Calculations on an undercoordinated C atom with three Si neighbours near the interface of 4H-SiC/SiO2 on the polar faces of the 4H-SiC (0.8 Å into the 4H-SiC from interface 2, the C face, (000-1), of 4H-SiC against SiO2, total charge 0, reaction: C• + H2O → C-OH + H) with HSE06 hybrid DFT (remark: one path at one site in one model; the released atom ends up bonded, not free; an end point may not be fully relaxed; the path dips below its start; not checked against measurements) yield an initial-state energy, E_IS, with the lone neutral dangling bond and H2O in the gas phase as the energy zero of -0.09 eV.
Calculations on Si_2O≡Si dangling bond near the Si(001)/Al2O3 interface (0.6 Å into the Si from interface 1, the upper (001) face of Si against Al2O3, total charge 0, reaction: Si• + H2O → Si-OH + H) with LC-ωPBE (remark: one path at one site in one model; the released atom ends up bonded, not free; an end point may not be fully relaxed; the path dips below its start; not checked against measurements) yield an initial-state energy, E_IS, with the lone neutral dangling bond and H2O in the gas phase as the energy zero of -0.02 eV.
With r2SCAN+rVV10, we obtain for a Si dangling bond (backed by two Si and one Ge, a centre of the Pb family) near the interface of SiO2 on Si0.75Ge0.25(001) pseudomorphic to Si (0.9 Å into the Si0.75Ge0.25 from interface 1, total charge 0, reaction: Si• + H2O → Si-OH + H) (remark: one path at one site in one model; the released atom ends up bonded, not free; not checked against measurements) an initial-state energy, E_IS, with the lone neutral dangling bond and H2O in the gas phase as the energy zero of -0.51 eV and a transition-state energy relative to the isolated neutral dangling bond and gas-phase H2O of 0.49 eV.
Calculations on a Ge dangling bond (backed by two Si and one Ge) near the interface of SiO2 on relaxed Si0.25Ge0.75(001) (1.4 Å into the Si0.25Ge0.75 from interface 1, total charge 0, reaction: Ge• + H2O → Ge-OH + H) with LC-ωPBE (remark: one path at one site in one model; the released atom ends up bonded, not free; not checked against measurements) yield an initial-state energy, E_IS, with the lone neutral dangling bond and H2O in the gas phase as the energy zero of 0.11 eV, a transition-state energy relative to the isolated neutral dangling bond and gas-phase H2O of 1.77 eV and an E_FS − E(DB⁰) − E(H2O, gas) of 0.63 eV.